Computed values

compound  symmetry  method  m_h* (harmonic average over directions) [m_0]
Zr4Fe2Pt2Bi3Sb  C2  DFT (r2SCAN)  1.168